First-principles data

formula & symmetry & case & functional & result \\
\hline
ZnHg3W2O8 & P1 & - & r2SCAN & crystal density 8.664 g cm⁻³; avg. NN distance r$_{NN}$ 1.926 Å; a-axis lattice constant 4.927 Å; b-axis lattice constant 6.909 Å; c-axis lattice parameter 7.495 Å; average distance d$_{avg}$ from Zn to the 4 nearest atoms 2.107 Å \\
TiWC$_2$ & P31m & - & HSE06 & electronic DOS in a window of about ±0.4 eV centered on the Fermi energy 0.289 states/eV per atom; Voigt–Reuss–Hill shear modulus 96.60 GPa; Young's modulus E in the Hill approximation 258.1 GPa; elastic stiffness constant C$_{11}$ 344.0 GPa; elastic stiffness constant C$_{12}$ 207.0 GPa; elastic stiffness constant C$_{13}$ 189.4 GPa \\
MgCuAgSiTe$_4$ & I-4 & - & r2SCAN+rVV10 & enthalpy of formation -0.3 eV atom⁻¹ \\
HfAuCu4 & F-43m & at 4 GPa & HSE06 & volume 14 Å³/atom \\